Formula & Space group & Case & Method & Result \\
\hline
Ca2ZnNAs & P21/m & (100) surface, 12.7 Å film & HSE06 & electron affinity 1.57 eV \\
rubidium ozonide & P2₁/c & (001) face, 3.7 Å film & HSE06 & calculated band gap 0.52 eV \\
NbW₅Mo₄ & P4/mmm & (101) face, 12.4 Å film & MACE-MPA-0 (machine-learned potential) & surface energy 3.52 J/m² \\
At2BrCl5 & Cm & - & rVV10 & formation energy -0.53 eV per atom \\